Relaxed structures from a DFT study of the gas-phase ligand exchange Ni(EtCp)2 + Al(CH3)3 → Ni(EtCp)(CH3) + Al(EtCp)(CH3)2

They can include metastable forms and fragments. Learned potentials proposed many of the starting structures.

A free molecule (8 C, 12 H and 1 Ni atoms, triplet), relaxed in ωB97X-D3(BJ):
21
pbc="F F F"
Ni 0.755 -0.948 -0.884
C 0.479 -2.52 0.233
H 0.355 -3.425 -0.389
H -0.414 -2.429 0.873
H 1.35 -2.691 0.891
C -0.473 0.703 2.256
H -1.151 0.713 3.123
H 0.257 1.515 2.399
H 0.076 -0.252 2.259
C -1.254 0.875 0.954
H -1.789 1.841 0.967
H -2.031 0.097 0.878
C -0.402 0.816 -0.286
C 0.979 1.154 -0.4
H 1.618 1.508 0.409
C 1.391 0.935 -1.75
H 2.391 1.103 -2.15
C 0.27 0.452 -2.474
H 0.258 0.172 -3.527
C -0.832 0.369 -1.571
H -1.833 0.01 -1.812

A free molecule (8 C, 12 H and 1 Ni atoms, singlet), relaxed in ωB97X-D3(BJ):
21
pbc="F F F"
Ni 1.212 -0.046 -0.9
C 2.322 0.632 0.518
H 2.772 -0.2 1.091
H 1.781 1.279 1.226
H 3.148 1.227 0.083
C -0.837 -0.633 2.157
H 0.257 -0.756 2.161
H -1.289 -1.616 1.953
H -1.154 -0.327 3.166
C -1.259 0.403 1.116
H -0.856 1.392 1.387
H -2.359 0.509 1.122
C -0.822 0.08 -0.287
C -0.611 -1.213 -0.849
H -0.698 -2.163 -0.323
C -0.206 -1.044 -2.204
H 0.052 -1.844 -2.899
C -0.223 0.35 -2.507
H 0.04 0.799 -3.465
C -0.594 1.046 -1.33
H -0.677 2.126 -1.215

The reactants' complex (1 Al, 17 C, 27 H and 1 Ni atoms, triplet), relaxed in ωB97X-D3(BJ):
46
pbc="F F F"
Ni 1.467 -0.212 0.375
C -1.788 -2.128 0.449
H -2.402 -2.984 0.127
H -0.862 -2.519 0.897
H -2.348 -1.597 1.232
C -1.48 -1.208 -0.73
H -1.003 -1.778 -1.543
H -2.422 -0.812 -1.147
C -0.594 -0.041 -0.386
C -0.513 0.639 0.878
H -0.974 0.311 1.81
C 0.446 1.702 0.751
H 0.739 2.389 1.543
C 0.931 1.692 -0.576
H 1.658 2.386 -0.996
C 0.297 0.619 -1.272
H 0.446 0.363 -2.321
C 2.216 -2.621 -2.504
H 2.043 -3.616 -2.066
H 2.474 -2.768 -3.565
H 1.267 -2.064 -2.457
C 3.327 -1.873 -1.77
H 3.541 -0.92 -2.283
H 4.261 -2.46 -1.825
C 3.025 -1.584 -0.322
C 2.116 -2.288 0.523
H 1.49 -3.129 0.226
C 2.151 -1.693 1.819
H 1.557 -1.999 2.68
C 3.083 -0.62 1.783
H 3.33 0.044 2.611
C 3.618 -0.551 0.464
H 4.348 0.175 0.105
Al -2.412 2.187 0.567
C -2.322 2.672 -1.334
H -2.471 1.814 -2.011
H -3.13 3.395 -1.553
H -1.375 3.16 -1.617
C -3.809 0.908 1.124
H -3.626 0.47 2.121
H -3.985 0.079 0.419
H -4.765 1.458 1.202
C -1.946 3.537 1.926
H -1.162 4.238 1.593
H -2.836 4.144 2.175
H -1.606 3.083 2.875

An intermediate (1 Al, 17 C, 27 H and 1 Ni atoms, triplet), relaxed in ωB97X-D3(BJ):
46
pbc="F F F"
Ni -0.596 0.66 0.114
C 1.338 -1.719 3.121
H 1.757 -1.004 3.847
H 0.267 -1.487 3.004
H 1.413 -2.728 3.555
C 2.071 -1.641 1.782
H 1.628 -2.377 1.085
H 3.12 -1.956 1.914
C 2.044 -0.276 1.14
C 1.161 0.799 1.483
H 0.553 0.856 2.387
C 1.366 1.862 0.568
H 0.95 2.868 0.638
C 2.383 1.444 -0.355
H 2.95 2.129 -0.994
C 2.809 0.137 0.05
H 3.561 -0.465 -0.464
C -2.48 -2.462 1.271
H -2.796 -3.502 1.098
H -1.378 -2.439 1.249
H -2.798 -2.184 2.288
C -3.081 -1.529 0.22
H -2.809 -1.875 -0.79
H -4.183 -1.586 0.27
C -2.672 -0.086 0.363
C -2.634 0.88 -0.683
H -2.861 0.687 -1.732
C -2.213 2.124 -0.136
H -2.066 3.048 -0.694
C -1.997 1.94 1.256
H -1.646 2.696 1.958
C -2.263 0.576 1.561
H -2.162 0.113 2.542
Al 1.128 0.812 -2.017
C 0.088 -0.844 -1.325
H 0.992 -1.454 -1.478
H -0.356 -1.317 -0.43
H -0.611 -1.048 -2.152
C 0.117 2.383 -2.669
H 0.652 2.832 -3.526
H -0.017 3.18 -1.92
H -0.889 2.111 -3.035
C 2.353 0.069 -3.368
H 1.796 -0.265 -4.262
H 2.943 -0.795 -3.015
H 3.07 0.833 -3.718
